LaIrNiAs<sub>2</sub> in P4/nmm, (100) facet, 4.4 Å thick
functional: r2SCAN meta-GGA
remark: doubtful: it includes the strain energy of another functional's geometry
surface energy per unit area: 0.97 J m⁻²

CaYAgGe in C2/m, (100) facet, 16.6 Å thick
functional: MACE-MPA-0 (machine-learned potential)
surface energy per unit area: 0.59 J m⁻²

ordered AgCl<sub>0.5</sub>Br<sub>0.5</sub> in R-3m, (11-20) facet, 3.9 Å thick
functional: PET-MAD-S 1.6 (machine-learned potential)
surface energy per unit area: 0.27 J m⁻²

δ′-NbN in P63/mmc, (10-10) surface, 10.3 Å film
functional: DFT (PBEsol)
surface energy per unit area: 2.58 J m⁻²

Ti<sub>2</sub>CN in R-3m, (10-10) facet, 3.5 Å thick
functional: PET-OMAD-S (machine-learned potential)
surface energy per unit area: 3.02 J m⁻²

GaAl<sub>2</sub>P<sub>3</sub> in Imm2, (010) facet, 11.7 Å thick
functional: DFT (PBE)
surface energy per unit area: 0.92 J m⁻²

monoclinic Cr<sub>3</sub>Se<sub>4</sub>, (001) facet, 11.4 Å thick
functional: DFT (PBE)
surface energy per unit area: 1.02 J m⁻²

Sn2GeSeTe2 in P21/m, (010) surface, 8.7 Å film
functional: SevenNet-0 (machine-learned potential)
surface energy per unit area: 0.13 J m⁻²